Simulation summary

Na4NiCr3Se8 (space group R-3m)
functional: r²SCAN
nickel 3d density of states at the Fermi energy per eV per nickel atom: 0.42
chromium 3d density of states at the Fermi energy per eV per chromium atom: 0.039
selenium 4p density of states at the Fermi energy per eV per selenium atom: 0.18

Cr3RhN (space group Pm-3m)
functional: r²SCAN
chromium 3d density of states at the Fermi energy per eV per chromium atom: 0.81
rhodium 4d density of states at the Fermi energy per eV per rhodium atom: 0.69
nitrogen 2p density of states at the Fermi energy per eV per nitrogen atom: 0.064

YMg2 (space group Pnma)
functional: r²SCAN
yttrium 4d density of states at the Fermi energy per eV per yttrium atom: 1.42

Mn4FeCo10Si5 (space group R-3m)
functional: r²SCAN
manganese 3d density of states at the Fermi energy per eV per manganese atom: 0.30
iron 3d density of states at the Fermi energy per eV per iron atom: 0.066
cobalt 3d density of states at the Fermi energy per eV per cobalt atom: 0.20
silicon 3p density of states at the Fermi energy per eV per silicon atom: 0.17